First-principles data

## O4SbSc (Cmmm), +1.8% shear, axes [001] and [010]
mBJ results
remark: doubtful: the differences between the cells may be largely numerical noise or rounding
hole conductivity effective mass (directional harmonic mean): 2.237 m₀

## AsIn (P4/mmm)
SCAN results
remark: doubtful: it includes the strain energy of another functional's geometry
E_form: 0.13 eV/atom
measured: AsIn (F-43m): formation enthalpy = -58.6 kJ/mol (298 K)

## ordered Sc0.5Ga0.5N (P4/mmm)
MACE-MPA-0 (machine-learned potential) results
polycrystalline shear modulus in the Voigt-Reuss-Hill approximation: 110.9 GPa
polycrystalline Young's modulus (Hill): 278.9 GPa
C11: 386.7 GPa
C12: 67.48 GPa
C13: 131.2 GPa
C33: 294.9 GPa

## CdMg2O3 (Immm)
PET-OMat-S+D3(BJ) (machine-learned potential) results
atomic volume: 10.8 Å^3/atom

## HfN4V3 (R-3m)
DFT-PBEsol results
E_form: -1.34 eV/atom

## ordered GeS0.5Se0.5 (Pmn21)
rev-vdW-DF2 results
atomic volume: 22.3 Å^3/atom

## N5Ta3W2 (Amm2), using the Ta3Nb2N5 cell parameters
DFT (LDA) results
calculated VBM–CBM gap: 0.00 eV

## Li4Mn3O6F (C2/m)
PBE+U results
atomic volume: 9.3 Å^3/atom